{"compound": "amorphous In-Ga-Zn oxide (In:Ga:Zn = 1:1:4)", "system": "H atom (neighbours Zn at 1.68 Å (which has 3 O), Zn at 1.70 Å (3 O); nearest O at 2.22 and 2.37 Å; H at 2.27 Å) at an O vacancy holding two H (charge +1; as two H on metals; the missing O was bonded to 1 In and 3 Zn; nearest metals Zn at 1.8 Å, Zn at 1.9 Å, Zn at 2.1 Å, In at 2.6 Å and Ga at 3.2 Å)", "method": "r²SCAN", "remark": "a learned potential made the glass; this form is never the stable one in HSE06", "¹H isotropic hyperfine parameter a [MHz]": 550, "smallest-magnitude principal value of the ¹H hyperfine tensor [MHz]": 548, "intermediate-magnitude principal value of the ¹H hyperfine tensor [MHz]": 550, "principal value of A(¹H) with the largest magnitude [MHz]": 551}
{"compound": "a-InGaZnO (In:Ga:Zn = 10:1:1)", "system": "H atom (neighbours In at 1.87 Å (which has 5 O), In at 2.14 Å (4 O); nearest O at 2.56 and 2.77 Å) at an O vacancy holding one H (charge 0; as H on metal; the missing O was bonded to 3 In; nearest metals In at 2.1 Å, In at 2.1 Å, In at 3.1 Å, In at 3.7 Å and Ga at 3.7 Å)", "method": "r²SCAN", "remark": "not checked against measurements; a learned potential made the glass; it may ionize in a larger cell; this form is never the stable one in HSE06", "¹H isotropic hyperfine parameter a [MHz]": 13.7, "smallest-magnitude principal value of the ¹H hyperfine tensor [MHz]": 13.0, "intermediate-magnitude principal value of the ¹H hyperfine tensor [MHz]": 13.3, "principal value of A(¹H) with the largest magnitude [MHz]": 14.7}
{"compound": "a-InGaZnO (In:Ga:Zn = 5:1:6)", "system": "H atom (neighbours Zn at 1.72 Å (which has 3 O), Zn at 1.79 Å (3 O); nearest O at 2.58 and 2.65 Å) with the most spin in its sphere at interstitial H (charge 0; as H on metal; nearest metals Zn at 1.7 Å, Zn at 1.8 Å, Ga at 2.9 Å, In at 3.0 Å and Zn at 3.1 Å)", "method": "HSE06 on r2SCAN geometries", "remark": "a learned potential made the glass; the structure isn't a minimum in HSE06; this form is never the stable one in HSE06", "¹H isotropic hyperfine parameter a [MHz]": 707, "smallest-magnitude principal value of the ¹H hyperfine tensor [MHz]": 705, "intermediate-magnitude principal value of the ¹H hyperfine tensor [MHz]": 707, "principal value of A(¹H) with the largest magnitude [MHz]": 709}
{"compound": "amorphous In-Ga oxide (In:Ga = 1:1)", "system": "H atom (neighbours In at 1.85 Å (which has 4 O), In at 1.94 Å (4 O); nearest O at 2.70 and 2.71 Å) at an O vacancy holding one H (charge 0; as H on metal; the missing O was bonded to 3 In; nearest metals In at 1.9 Å, In at 2.1 Å, Ga at 3.2 Å, In at 3.3 Å and In at 3.5 Å)", "method": "r²SCAN", "remark": "not checked against measurements; a learned potential made the glass; it may ionize in a larger cell; this form is never the stable one in HSE06", "¹H isotropic hyperfine parameter a [MHz]": 7.7, "smallest-magnitude principal value of the ¹H hyperfine tensor [MHz]": 6.8, "intermediate-magnitude principal value of the ¹H hyperfine tensor [MHz]": 7.1, "principal value of A(¹H) with the largest magnitude [MHz]": 9.1}
{"compound": "amorphous In-Ga-Zn oxide (In:Ga:Zn = 2:1:2)", "system": "H atom (neighbours In at 1.91 Å (which has 4 O), In at 1.93 Å (5 O); nearest O at 2.64 and 2.80 Å) at an O vacancy holding one H (charge 0; as H on metal; the missing O was bonded to 3 In and 1 Ga; nearest metals Ga at 1.8 Å, In at 2.4 Å, In at 2.5 Å, In at 2.6 Å and Ga at 3.4 Å)", "method": "HSE06 on r2SCAN geometries", "remark": "not checked against measurements; a learned potential made the glass; it may ionize in a larger cell; this form is never the stable one in HSE06", "¹H isotropic hyperfine parameter a [MHz]": 84, "smallest-magnitude principal value of the ¹H hyperfine tensor [MHz]": 78.0, "intermediate-magnitude principal value of the ¹H hyperfine tensor [MHz]": 80.0, "principal value of A(¹H) with the largest magnitude [MHz]": 93.0}
{"compound": "a-InGaZnO₄ (cooling rate 270 K/ps)", "system": "H that isn't a hydroxyl's at an O vacancy holding one H (charge 0; with one electron trapped on metals)", "method": "HSE06 on r2SCAN geometries", "remark": "not checked against measurements; a learned potential made the glass; such forms are almost never the stable ones; some sites may ionize in a larger cell; some sites aren't minima in HSE06", "¹H isotropic hyperfine coupling a_iso averaged over 11 sites [MHz]": 28, "minimum isotropic ¹H hyperfine coupling constant over 11 sites [MHz]": 5, "¹H Fermi contact hyperfine coupling (highest of 11 sites) [MHz]": 131, "site-to-site variation in the isotropic ¹H hyperfine coupling (1σ, 11 sites) [MHz]": 38}
{"compound": "a-InGaZnO (In:Ga:Zn = 3:1:1)", "system": "H atom (neighbours In at 1.77 Å (which has 4 O), Ga at 2.02 Å (4 O); nearest O at 2.36 and 2.60 Å) at an O vacancy holding two H (charge +1; as two H on metals; the missing O was bonded to 1 In and 3 Zn; nearest metals Zn at 2.0 Å, Zn at 2.1 Å, In at 2.2 Å, Zn at 2.8 Å and Zn at 3.3 Å)", "method": "r²SCAN", "remark": "a learned potential made the glass; the structure isn't a minimum in HSE06; this form is never the stable one in HSE06", "¹H isotropic hyperfine parameter a [MHz]": 150, "smallest-magnitude principal value of the ¹H hyperfine tensor [MHz]": 149, "intermediate-magnitude principal value of the ¹H hyperfine tensor [MHz]": 150, "principal value of A(¹H) with the largest magnitude [MHz]": 153}
{"compound": "a-InGaZnO (In:Ga:Zn = 1:3:2)", "system": "H atom (neighbours Ga at 1.68 Å (which has 3 O), Ga at 1.74 Å (3 O); nearest O at 2.66 and 2.72 Å) at an O vacancy holding one H (charge 0; as H on metal; the missing O was bonded to 3 Ga; nearest metals Ga at 1.9 Å, Ga at 1.9 Å, Ga at 2.0 Å, Ga at 3.3 Å and Ga at 3.3 Å)", "method": "LAK on r2SCAN geometries", "remark": "not checked against measurements; a learned potential made the glass; it may ionize in a larger cell; this form is never the stable one in HSE06", "¹H isotropic hyperfine parameter a [MHz]": 24.7, "smallest-magnitude principal value of the ¹H hyperfine tensor [MHz]": 11.9, "intermediate-magnitude principal value of the ¹H hyperfine tensor [MHz]": 13.8, "principal value of A(¹H) with the largest magnitude [MHz]": 48.4}
{"compound": "gallium zinc oxide (amorphous, 5 Ga per 1 Zn)", "system": "H atom (neighbours Ga at 1.57 Å (which has 3 O), Zn at 1.96 Å (3 O); nearest O at 2.47 and 2.67 Å; H at 2.12 Å) at an O vacancy holding two H (charge +1; as two H on metals; the missing O was bonded to 2 Ga and 2 Zn; nearest metals Ga at 2.0 Å, Zn at 2.0 Å, Zn at 2.3 Å, Ga at 2.4 Å and Ga at 3.3 Å)", "method": "LAK on r2SCAN geometries", "remark": "a learned potential made the glass; this form is never the stable one in HSE06", "¹H isotropic hyperfine parameter a [MHz]": 69.5, "smallest-magnitude principal value of the ¹H hyperfine tensor [MHz]": 64.5, "intermediate-magnitude principal value of the ¹H hyperfine tensor [MHz]": 66.1, "principal value of A(¹H) with the largest magnitude [MHz]": 78.0}
{"compound": "a-InGaZnO (In:Ga:Zn = 2:1:1)", "system": "H that isn't a hydroxyl's at an O vacancy holding one H (charge 0; with one electron trapped on metals)", "method": "HSE06 on r2SCAN geometries", "remark": "not checked against measurements; a learned potential made the glass; such forms are almost never the stable ones; some sites may ionize in a larger cell; some sites ionize in HSE06", "¹H isotropic hyperfine coupling a_iso averaged over 4 sites [MHz]": 81, "minimum isotropic ¹H hyperfine coupling constant over 4 sites [MHz]": 10, "¹H Fermi contact hyperfine coupling (highest of 4 sites) [MHz]": 217, "site-to-site variation in the isotropic ¹H hyperfine coupling (1σ, 4 sites) [MHz]": 97}
{"compound": "a-InGaZnO (In:Ga:Zn = 1:1:2)", "system": "H atom (neighbours Ga at 1.61 Å (which has 3 O); nearest O at 2.63 and 2.90 Å) at an O vacancy holding one H (charge 0; as H on metal; the missing O was bonded to 1 In, 1 Ga and 2 Zn; nearest metals Ga at 1.8 Å, Zn at 2.3 Å, In at 2.5 Å, Zn at 2.5 Å and Ga at 3.4 Å)", "method": "r²SCAN", "remark": "not checked against measurements; a learned potential made the glass; this form is never the stable one in HSE06", "¹H isotropic hyperfine parameter a [MHz]": 44.3, "smallest-magnitude principal value of the ¹H hyperfine tensor [MHz]": 37.2, "intermediate-magnitude principal value of the ¹H hyperfine tensor [MHz]": 37.8, "principal value of A(¹H) with the largest magnitude [MHz]": 57.9}
{"compound": "a-InGaZnO (In:Ga:Zn = 2:1:3)", "system": "H atom (neighbours Zn at 1.62 Å (which has 3 O), Zn at 1.71 Å (3 O); nearest O at 2.58 and 2.71 Å) at an O vacancy holding one H (charge 0; as H on metal; the missing O was bonded to 2 In and 2 Zn; nearest metals Zn at 1.9 Å, In at 2.0 Å, Zn at 2.0 Å, In at 2.5 Å and In at 3.5 Å)", "method": "LAK on r2SCAN geometries", "remark": "not checked against measurements; a learned potential made the glass; it may ionize in a larger cell; this form is never the stable one in HSE06", "¹H isotropic hyperfine parameter a [MHz]": 69, "smallest-magnitude principal value of the ¹H hyperfine tensor [MHz]": 67.6, "intermediate-magnitude principal value of the ¹H hyperfine tensor [MHz]": 68.2, "principal value of A(¹H) with the largest magnitude [MHz]": 71.3}
{"compound": "a-InGaZnO (In:Ga:Zn = 4:1:1)", "system": "H atom (neighbours In at 1.78 Å (which has 5 O); nearest O at 2.70 and 2.72 Å) at an O vacancy holding one H (charge 0; as H on metal; the missing O was bonded to 2 In, 1 Ga and 1 Zn; nearest metals Zn at 2.0 Å, In at 2.3 Å, In at 2.3 Å, Ga at 2.3 Å and Ga at 3.3 Å)", "method": "LAK on r2SCAN geometries", "remark": "not checked against measurements; a learned potential made the glass; it may ionize in a larger cell; this form is never the stable one in HSE06", "¹H isotropic hyperfine parameter a [MHz]": 21.7, "smallest-magnitude principal value of the ¹H hyperfine tensor [MHz]": 20.8, "intermediate-magnitude principal value of the ¹H hyperfine tensor [MHz]": 21.1, "principal value of A(¹H) with the largest magnitude [MHz]": 23.3}
{"compound": "amorphous Ga-Zn oxide (Ga:Zn = 2:1)", "system": "H that isn't a hydroxyl's at an O vacancy holding one H (charge 0; with one electron trapped on metals)", "method": "HSE06 on r2SCAN geometries", "remark": "not checked against measurements; a learned potential made the glass; such forms are almost never the stable ones; some sites may ionize in a larger cell", "¹H isotropic hyperfine coupling a_iso averaged over 14 sites [MHz]": 47, "minimum isotropic ¹H hyperfine coupling constant over 14 sites [MHz]": 1, "¹H Fermi contact hyperfine coupling (highest of 14 sites) [MHz]": 138, "site-to-site variation in the isotropic ¹H hyperfine coupling (1σ, 14 sites) [MHz]": 50, "isotropic ¹H hyperfine coupling (mean over the 6 sites where it's bonded to 2 Ga) [MHz]": 75, "isotropic ¹H hyperfine coupling (mean over the 7 sites where it's bonded to 1 Ga and 1 Zn) [MHz]": 24}
{"compound": "indium gallium oxide (amorphous, 1 In per 5 Ga)", "system": "H atom (neighbours Ga at 2.06 Å (which has 4 O); nearest O at 2.21 and 2.46 Å; H at 2.20 Å) with the most spin in its sphere at an O vacancy holding two H (charge +1; as two H on metals; the missing O was bonded to 1 In and 3 Ga; nearest metals Ga at 2.1 Å, Ga at 2.3 Å, In at 2.3 Å, Ga at 2.9 Å and In at 3.6 Å)", "method": "HSE06 on r2SCAN geometries", "remark": "a learned potential made the glass; the structure isn't a minimum in HSE06; this form is never the stable one in HSE06", "¹H isotropic hyperfine parameter a [MHz]": 1209, "smallest-magnitude principal value of the ¹H hyperfine tensor [MHz]": 1202, "intermediate-magnitude principal value of the ¹H hyperfine tensor [MHz]": 1208, "principal value of A(¹H) with the largest magnitude [MHz]": 1218}
{"compound": "a-InGaZnO (In:Ga:Zn = 5:1:3)", "system": "H atom (neighbours In at 1.84 Å (which has 4 O), In at 1.91 Å (5 O); nearest O at 2.52 and 2.77 Å) at an O vacancy holding one H (charge 0; as H on metal; the missing O was bonded to 2 In, 1 Ga and 1 Zn; nearest metals In at 2.0 Å, In at 2.0 Å, In at 2.6 Å, In at 3.3 Å and Ga at 3.5 Å)", "method": "HSE06 on r2SCAN geometries", "remark": "not checked against measurements; a learned potential made the glass; the structure isn't a minimum in HSE06; it may ionize in a larger cell; this form is never the stable one in HSE06", "¹H isotropic hyperfine parameter a [MHz]": 24.2, "smallest-magnitude principal value of the ¹H hyperfine tensor [MHz]": 22.6, "intermediate-magnitude principal value of the ¹H hyperfine tensor [MHz]": 22.9, "principal value of A(¹H) with the largest magnitude [MHz]": 27.2}
{"compound": "indium zinc oxide (amorphous, 1 In per 2 Zn)", "system": "H atom (neighbours Zn at 1.74 Å (which has 4 O), Zn at 1.79 Å (4 O), In at 2.30 Å (6 O); nearest O at 2.24 and 2.36 Å) with the most spin in its sphere at interstitial H (charge 0; as H on metal; nearest metals Zn at 1.7 Å, Zn at 1.8 Å, In at 2.3 Å, In at 2.7 Å and Zn at 3.5 Å)", "method": "LAK on r2SCAN geometries", "remark": "a learned potential made the glass; this form is never the stable one in HSE06", "¹H isotropic hyperfine parameter a [MHz]": 766, "smallest-magnitude principal value of the ¹H hyperfine tensor [MHz]": 763, "intermediate-magnitude principal value of the ¹H hyperfine tensor [MHz]": 766, "principal value of A(¹H) with the largest magnitude [MHz]": 768}
{"compound": "a-InGaZnO (In:Ga:Zn = 1:3:6)", "system": "H atom (neighbours Zn at 1.70 Å (which has 4 O), Zn at 1.70 Å (4 O); nearest O at 2.38 and 2.62 Å) at interstitial H (charge 0; as H on metal; nearest metals Zn at 1.7 Å, Zn at 1.7 Å, Zn at 2.6 Å, Zn at 3.3 Å and Ga at 3.4 Å)", "method": "LAK on r2SCAN geometries", "remark": "a learned potential made the glass; the structure isn't a minimum in HSE06; this form is never the stable one in HSE06", "¹H isotropic hyperfine parameter a [MHz]": 293, "smallest-magnitude principal value of the ¹H hyperfine tensor [MHz]": 291, "intermediate-magnitude principal value of the ¹H hyperfine tensor [MHz]": 293, "principal value of A(¹H) with the largest magnitude [MHz]": 295}
{"compound": "non-crystalline Ga₂O₃", "system": "H atom (neighbours Ga at 1.58 Å (which has 3 O); nearest O at 2.79 and 2.94 Å) at an O vacancy holding one H (charge 0; as H on metal; the missing O was bonded to 3 Ga; nearest metals Ga at 1.9 Å, Ga at 2.0 Å, Ga at 2.4 Å, Ga at 3.4 Å and Ga at 3.6 Å)", "method": "r²SCAN", "remark": "not checked against measurements; a learned potential made the glass; it may ionize in a larger cell; this form is never the stable one in HSE06", "¹H isotropic hyperfine parameter a [MHz]": -35.3, "smallest-magnitude principal value of the ¹H hyperfine tensor [MHz]": -9.6, "intermediate-magnitude principal value of the ¹H hyperfine tensor [MHz]": -47.8, "principal value of A(¹H) with the largest magnitude [MHz]": -48.4}
{"compound": "indium zinc oxide (amorphous, 2 In per 1 Zn)", "system": "H atom (neighbours Zn at 1.80 Å (which has 4 O), In at 2.29 Å (5 O), In at 2.41 Å (4 O); nearest O at 2.33 and 2.47 Å) with the most spin in its sphere at an O vacancy holding two H (charge +1; as two H on metals; the missing O was bonded to 3 In and 1 Zn; nearest metals In at 2.2 Å, In at 2.2 Å, In at 2.5 Å, Zn at 2.6 Å and In at 3.3 Å)", "method": "r²SCAN", "remark": "a learned potential made the glass; the structure isn't a minimum in HSE06; this form is never the stable one in HSE06", "¹H isotropic hyperfine parameter a [MHz]": 794, "smallest-magnitude principal value of the ¹H hyperfine tensor [MHz]": 792, "intermediate-magnitude principal value of the ¹H hyperfine tensor [MHz]": 794, "principal value of A(¹H) with the largest magnitude [MHz]": 796}
{"compound": "indium zinc oxide (amorphous, 1 In per 3 Zn)", "system": "H atom (neighbours Zn at 1.68 Å (which has 4 O), Zn at 2.00 Å (5 O), Zn at 2.24 Å (4 O); nearest O at 2.14 and 2.21 Å) with the most spin in its sphere at interstitial H (charge 0; as H on metal; nearest metals Zn at 1.7 Å, Zn at 2.0 Å, Zn at 2.2 Å, Zn at 2.7 Å and Zn at 2.8 Å)", "method": "r²SCAN", "remark": "a learned potential made the glass; the structure isn't a minimum in HSE06; this form is never the stable one in HSE06", "¹H isotropic hyperfine parameter a [MHz]": 805, "smallest-magnitude principal value of the ¹H hyperfine tensor [MHz]": 801, "intermediate-magnitude principal value of the ¹H hyperfine tensor [MHz]": 805, "principal value of A(¹H) with the largest magnitude [MHz]": 809}
{"compound": "gallium zinc oxide (amorphous, 1 Ga per 1 Zn)", "system": "H that isn't a hydroxyl's at an O vacancy holding one H (charge 0; with one electron trapped on metals)", "method": "r²SCAN", "remark": "not checked against measurements; a learned potential made the glass; such forms are almost never the stable ones; some sites may ionize in a larger cell", "¹H isotropic hyperfine coupling a_iso averaged over 19 sites [MHz]": 60, "minimum isotropic ¹H hyperfine coupling constant over 19 sites [MHz]": 3, "¹H Fermi contact hyperfine coupling (highest of 19 sites) [MHz]": 267, "site-to-site variation in the isotropic ¹H hyperfine coupling (1σ, 19 sites) [MHz]": 68, "isotropic ¹H hyperfine coupling (mean over the 4 sites where it's bonded to 2 Ga) [MHz]": 91, "isotropic ¹H hyperfine coupling (mean over the 9 sites where it's bonded to 1 Ga and 1 Zn) [MHz]": 69}
{"compound": "a-InGaZnO (In:Ga:Zn = 3:2:1)", "system": "H atom (neighbours Ga at 1.76 Å (which has 2 O), In at 2.00 Å (5 O), In at 2.35 Å (5 O); nearest O at 2.55 and 2.72 Å) at an O vacancy holding one H (charge 0; as H on metal; the missing O was bonded to 2 In and 1 Ga; nearest metals Ga at 1.9 Å, In at 2.0 Å, In at 2.3 Å, Ga at 3.3 Å and Zn at 3.4 Å)", "method": "r²SCAN", "remark": "not checked against measurements; a learned potential made the glass; it may ionize in a larger cell; this form is never the stable one in HSE06", "¹H isotropic hyperfine parameter a [MHz]": 85.4, "smallest-magnitude principal value of the ¹H hyperfine tensor [MHz]": 80.3, "intermediate-magnitude principal value of the ¹H hyperfine tensor [MHz]": 81.1, "principal value of A(¹H) with the largest magnitude [MHz]": 94.8}
{"compound": "a-InGaZnO (In:Ga:Zn = 3:1:2)", "system": "H atom (neighbours Zn at 1.74 Å (which has 4 O), In at 1.87 Å (5 O), In at 2.37 Å (5 O); nearest O at 2.60 and 2.63 Å) at an O vacancy holding one H (charge 0; as H on metal; the missing O was bonded to 2 In, 1 Ga and 1 Zn; nearest metals Zn at 1.9 Å, Ga at 2.0 Å, In at 2.1 Å, In at 2.2 Å and Ga at 3.7 Å)", "method": "r²SCAN", "remark": "not checked against measurements; a learned potential made the glass; it may ionize in a larger cell; this form is never the stable one in HSE06", "¹H isotropic hyperfine parameter a [MHz]": 65.2, "smallest-magnitude principal value of the ¹H hyperfine tensor [MHz]": 59.7, "intermediate-magnitude principal value of the ¹H hyperfine tensor [MHz]": 61.3, "principal value of A(¹H) with the largest magnitude [MHz]": 74.6}
{"compound": "gallium zinc oxide (amorphous, 1 Ga per 5 Zn)", "system": "H atom (neighbours Zn at 1.68 Å (which has 3 O), Zn at 1.83 Å (4 O); nearest O at 2.45 and 2.61 Å) at interstitial H (charge 0; as H on metal; nearest metals Zn at 1.7 Å, Zn at 1.8 Å, Zn at 3.0 Å, Zn at 3.1 Å and Zn at 3.3 Å)", "method": "HSE06 on r2SCAN geometries", "remark": "a learned potential made the glass; this form is never the stable one in HSE06", "¹H isotropic hyperfine parameter a [MHz]": 650, "smallest-magnitude principal value of the ¹H hyperfine tensor [MHz]": 648, "intermediate-magnitude principal value of the ¹H hyperfine tensor [MHz]": 649, "principal value of A(¹H) with the largest magnitude [MHz]": 651}
{"compound": "a-InGaZnO (In:Ga:Zn = 1:4:1)", "system": "H atom (neighbours Ga at 1.62 Å (which has 3 O), Ga at 1.81 Å (4 O); nearest O at 2.55 and 2.64 Å; H at 2.25 Å) at an O vacancy holding two H (charge +1; as two H on metals; the missing O was bonded to 3 Ga and 1 Zn; nearest metals Ga at 1.8 Å, Ga at 2.0 Å, Ga at 2.4 Å, Zn at 2.5 Å and Ga at 3.5 Å)", "method": "LAK on r2SCAN geometries", "remark": "a learned potential made the glass; the structure isn't a minimum in HSE06; this form is never the stable one in HSE06", "¹H isotropic hyperfine parameter a [MHz]": 26.2, "smallest-magnitude principal value of the ¹H hyperfine tensor [MHz]": 21.8, "intermediate-magnitude principal value of the ¹H hyperfine tensor [MHz]": 22.7, "principal value of A(¹H) with the largest magnitude [MHz]": 34.0}
{"compound": "a-InGaZnO (In:Ga:Zn = 1:2:1)", "system": "H atom (neighbours Zn at 1.70 Å (which has 4 O); nearest O at 2.33 and 2.47 Å) with the most spin in its sphere at interstitial H (charge 0; as H on metal; nearest metals Zn at 1.7 Å, Ga at 2.5 Å, Ga at 2.8 Å, Ga at 2.9 Å and In at 2.9 Å)", "method": "LAK on r2SCAN geometries", "remark": "a learned potential made the glass; this form is never the stable one in HSE06", "¹H isotropic hyperfine parameter a [MHz]": 1004, "smallest-magnitude principal value of the ¹H hyperfine tensor [MHz]": 1002, "intermediate-magnitude principal value of the ¹H hyperfine tensor [MHz]": 1005, "principal value of A(¹H) with the largest magnitude [MHz]": 1006}
{"compound": "indium zinc oxide (amorphous, 1 In per 5 Zn)", "system": "H atom (neighbours Zn at 1.71 Å (which has 3 O), Zn at 1.72 Å (4 O); nearest O at 2.35 and 2.70 Å) at an O vacancy holding two H (charge +1; as two H on metals; the missing O was bonded to 4 Zn; nearest metals Zn at 1.8 Å, Zn at 1.9 Å, Zn at 2.3 Å, Zn at 2.4 Å and Zn at 3.1 Å)", "method": "r²SCAN", "remark": "a learned potential made the glass; the structure isn't a minimum in HSE06; this form is never the stable one in HSE06", "¹H isotropic hyperfine parameter a [MHz]": 463, "smallest-magnitude principal value of the ¹H hyperfine tensor [MHz]": 462, "intermediate-magnitude principal value of the ¹H hyperfine tensor [MHz]": 462, "principal value of A(¹H) with the largest magnitude [MHz]": 466}
{"compound": "amorphous In-Ga-Zn oxide (In:Ga:Zn = 2:2:1)", "system": "H atom (neighbours In at 2.27 Å (which has 4 O), In at 2.35 Å (6 O); nearest O at 2.10 and 2.27 Å) with the most spin in its sphere at interstitial H (charge 0; as H on metal; nearest metals In at 2.3 Å, Ga at 2.3 Å, In at 2.4 Å, Ga at 2.4 Å and Ga at 2.9 Å)", "method": "LAK on r2SCAN geometries", "remark": "a learned potential made the glass; this form is never the stable one in HSE06", "¹H isotropic hyperfine parameter a [MHz]": 1181, "smallest-magnitude principal value of the ¹H hyperfine tensor [MHz]": 1177, "intermediate-magnitude principal value of the ¹H hyperfine tensor [MHz]": 1181, "principal value of A(¹H) with the largest magnitude [MHz]": 1186}